Computed values

According to RPBE + transition-state theory with a kT/h prefactor, an O vacancy near the interface of SiO2 on Si(001) (5.9 Å into the amorphous SiO2 from interface 1, total charge 0, reaction: Si-Si + HCl → Si-Cl + H-Si) (remark: one path at one site in one model; may include a change elsewhere in the stack; not checked against measurements) has a log10 kf (kf in s⁻¹, ZPE-corrected) at 125 °C of -12.3, a log10 kf (kf in s⁻¹, ZPE-corrected) at 400 °C of -1.8, a log10(k_rev/s⁻¹) with zero-point energy correction at 125 °C of -3.4 and a log10(k_rev/s⁻¹) with zero-point energy correction at 400 °C of 3.5.

At the HSE06 + transition-state theory with a kT/h prefactor level, near-interface O vacancy in Al2O3/Al0.25Ga0.75N(0001) (1.1 Å into the amorphous Al2O3 from interface 2, the N face, (000-1), of Al0.25Ga0.75N against Al2O3, total charge +2, reaction: among the atoms of H in the O vacancy + H on a nearby anion, a step that breaks Al-O, Al-O, O-Al and O-H and forms O-H) (remark: one path at one site in one model; a more direct path may be much lower; not checked against measurements) shows a log10 kf (kf in s⁻¹, ZPE-corrected) at 125 °C of -7.8, a log10 kf (kf in s⁻¹, ZPE-corrected) at 400 °C of 0.9, a log10(k_rev/s⁻¹) with zero-point energy correction at 125 °C of -12.1 and a log10(k_rev/s⁻¹) with zero-point energy correction at 400 °C of -1.7.

At the r²SCAN + transition-state theory with a kT/h prefactor level, an O vacancy near the interface of HfO2/SiO2 on Si(110) (1.5 Å into the amorphous HfO2 from interface 2, the first interface of SiO2 with HfO2, total charge +1, reaction: H in the O vacancy → the vacancy + H on a nearby anion) (remark: one path at one site in one model; not checked against measurements) shows a log10 kf (kf in s⁻¹, ZPE-corrected) at 125 °C of -17.4 and a log10 kf (kf in s⁻¹, ZPE-corrected) at 400 °C of -4.8.

According to RPBE + transition-state theory with a kT/h prefactor, a regular Si-Si bond near the interface of SiO2 on relaxed Si0.5Ge0.5(001) (0.7 Å into the Si0.5Ge0.5 from interface 2, total charge 0, reaction: Si-Si + H2 → Si-H + H-Si) (remark: one path at one site in one model; not checked against measurements) has a log10 kf (kf in s⁻¹, ZPE-corrected) at 125 °C of -10.9, a log10 kf (kf in s⁻¹, ZPE-corrected) at 400 °C of -1.0, a log10(k_rev/s⁻¹) with zero-point energy correction at 125 °C of 1.9 and a log10(k_rev/s⁻¹) with zero-point energy correction at 400 °C of 6.6.

At the HISS + transition-state theory with a kT/h prefactor level, a •Si≡O_3 centre near the polar-face 4H-SiC/SiO2 interface (4.6 Å into the amorphous SiO2 from interface 1, the Si face, (0001), of 4H-SiC against SiO2, total charge 0, reaction: Si-H + H2S → Si-SH + H2) (remark: one path at one site in one model; an end point may not be fully relaxed; not checked against measurements) shows a log10 kf (kf in s⁻¹, ZPE-corrected) at 125 °C of -14.3 and a log10 kf (kf in s⁻¹, ZPE-corrected) at 400 °C of -2.9.

At the HISS + transition-state theory with a kT/h prefactor level, a •Ge≡Si3 dangling-bond center close to the SiO2/relaxed Si0.75Ge0.25(001) interface (0.5 Å into the Si0.75Ge0.25 from interface 2, total charge +1, reaction: Ge-H + H on an anion → bare Ge + H2) (remark: one path at one site in one model; may include a change elsewhere in the stack; the same calculation in HSE06 missed its lab check) shows a log10 kf (kf in s⁻¹, ZPE-corrected) at 125 °C of 5.0, a log10 kf (kf in s⁻¹, ZPE-corrected) at 400 °C of 8.5, a log10(k_rev/s⁻¹) with zero-point energy correction at 125 °C of 8.6 and a log10(k_rev/s⁻¹) with zero-point energy correction at 400 °C of 10.6.